Calculated properties

crystal & symmetry & system & theory & remark & result \\
\hline
MgYAgCu & F-43m & neutral Ag vacancy, 32-atom cell & HSE06 & - & DOS within ~0.4 eV of E$_F$ 0.585 states/eV per atom \\
Hf$_5$Sb$_3$ & Fmmm, no. 69 & neutral interstitial Hf (Hf$_{\mathrm{i}}$), simulation box of 32 atoms & r2SCAN & - & DOS within ~0.4 eV of E$_F$ 0.520 states/eV per atom \\
K$_2$SBr$_5$Cl & I4mm, no. 107 & - & r2SCAN & doubtful: the cell and its end members may not have kept one structure & mixing enthalpy with respect to Fm$\bar{3}$m K$_2$SCl$_6$ and Fm$\bar{3}$m K$_2$SBr$_6$ 3.723 meV/atom \\
Cd3Zn2TeSe4 & Cm & - & GAM & - & formation energy from the elements -0.48 eV/atom \\
VNbO$_4$ & Pmma, no. 51 & - & PET-OMat-S (machine-learned potential) & - & lowest zone-centre optic mode frequency (negative when imaginary) 39.23 cm⁻¹ \\
TiWCo6Al4 & Pmmm & - & BEEF-vdW & - & calculated E$_{gap}$ 0.00 eV \\
(100) BaLaAu$_4$ surface & I$\bar{4}$m2, no. 119 & film thickness 4.2 Å & r2SCAN & - & vacuum work function 3.24 eV \\
Al$_4$P$_2$AsSb & Amm2, no. 38 & neutral Al-on-Sb antisite (Al$_{\mathrm{Sb}}$), simulation box of 32 atoms & PBEsol+D3(BJ) & - & calculated energy gap between occupied and unoccupied states 0.000 eV \\
ZrTa$_2$Nb$_3$ & P4/mmm, no. 123 & - & TM & doubtful: it includes the strain energy of another functional's geometry & formation energy from the elements 0.05 eV/atom \\
Sc$_2$I$_3$ & C2/m, no. 12 & neutral missing I atom (v$_{\mathrm{I}}$) (site 1 of 3), simulation box of 30 atoms & rVV10 & - & total spin moment m$_s$ of the cell 1 Bohr magnetons; largest on-site spin moment 0.226 Bohr magnetons \\
(110) FeCo$_2$ surface & C2/m, no. 12 & film thickness 10.2 Å & HSE06 & - & DOS within ~0.2 eV of E$_F$ 0.311 states/eV per atom; largest on-site spin moment 3.355 Bohr magnetons \\
1T-NbS$_2$ & - & N substituting for S (N$_{\mathrm{S}}$), 1-in-18 replacement & sX-LDA & - & DOS within ~0.4 eV of E$_F$ 0.337 states/eV per atom \\
Rb$_2$MgCdF$_6$ & Fm$\bar{3}$m, no. 225 & neutral interstitial F (F$_{\mathrm{i}}$), 30-atom supercell, elemental reference states & PBEsol & - & formation enthalpy 1.01 eV \\
michenerite (PdBiTe) & - & - & PBEsol & - & DOS within ~0.4 eV of E$_F$ 0.436 states/eV per atom \\
(10$\bar{1}$0) YAgAl surface & P$\bar{6}$2m, no. 189 & film thickness 6.2 Å & PBEsol & doubtful & DOS within ~0.2 eV of E$_F$ 0.844 states/eV per atom \\
Mn$_3$Ru$_2$CoAs$_3$ & Amm2, no. 38 & - & r2SCAN & - & formation energy from the elements -0.36 eV/atom \\
LaNiCuSi2 & I-4m2 & - & PBEsol & - & cell volume per atom 16.2 Å³ per atom \\
Y4ScSe7 & Cm & S substituting for Se (site 5 of 7), 1 in 21 & MS-PBEl & doubtful: it includes the strain energy of another functional's geometry & energy of substitution -0.29 eV \\
(001) Mn$_2$Pd$_3$ surface & I4/mmm, no. 139 & film thickness 15.5 Å & PBEsol+DMFT & not the ground state & calculated E$_{gap}$ 0.00 eV \\
γ-TiAl & P4/mmm & - & HSE06 & - & DOS within ~0.4 eV of E$_F$ 0.587 states/eV per atom \\
Hf6VAs2 & P-62m & (10-10) surface, 6.4 Å film & r2SCAN & - & DOS within ~0.2 eV of E$_F$ 1.336 states/eV per atom \\
(11$\bar{2}$0) Cu$_4$Al$_3$ surface & R3m, no. 160 & film thickness 4.1 Å & OFR2 & - & vacuum work function 4.36 eV \\
TaMnIrRh & I$\bar{4}$m2, no. 119 & neutral Ir-on-Mn antisite (Ir$_{\mathrm{Mn}}$), simulation box of 32 atoms & PBEsol & - & DOS within ~0.4 eV of E$_F$ 0.825 states/eV per atom; electron spin polarization in an energy window around E$_F$ 1.95 %; total spin moment m$_s$ of the cell 1.53 Bohr magnetons; largest on-site spin moment 3.160 Bohr magnetons \\
Ru2Al3 & I4/mmm & (110) surface, 8.7 Å film & r2SCAN & - & mean nearest-neighbour (NN) spacing 2.524 Å; geometric slab thickness excluding atomic radii 6.660 Å; shortest nearest-neighbor distance 2.482 Å \\
GaTeSiAs & P3m1, no. 156 & two-dimensional crystal, thickness of 4 layers & optB86b-vdW & doubtful & IP 5.37 eV \\
Mg$_5$Ni & P4/mmm, no. 123 & - & PBEsol+DMFT & - & largest paramagnetic-state d-shell local moment at long times 0.048 Bohr magnetons; largest equal-time local magnetic moment of any d shell 0.817 Bohr magnetons; QP mass enhancement 1.069 \\
Li$_3$AgO$_4$ & Pmmm, no. 47 & - & HSE06 & - & calculated E$_{gap}$ 0.00 eV \\
CaC6 & R-3m & - & PBEsol & - & formation energy from the elements -0.11 eV/atom \\
Hf4TiN4 & I4/m & (001) surface, 4.5 Å film & PBEsol & - & vacuum work function 2.84 eV \\
HfAuAg & I4mm, no. 107 & neutral missing Hf atom (v$_{\mathrm{Hf}}$), simulation box of 27 atoms & BEEF-vdW & - & DOS within ~0.4 eV of E$_F$ 0.474 states/eV per atom \\
TaNbIn & I4mm, no. 107 & neutral Nb-on-Ta antisite (Nb$_{\mathrm{Ta}}$), 27-atom supercell, elemental reference states & r2SCAN & - & formation enthalpy -0.19 eV \\
WMo$_3$S$_6$Te$_2$ & Pm, no. 6 & neutral interstitial Te (Te$_{\mathrm{i}}$), 24-atom supercell, elemental reference states & rVV10 & doubtful: the cells may differ in a second way, such as a distortion that only some of them made, so their differences needn't come from the stated change & formation enthalpy 3.05 eV \\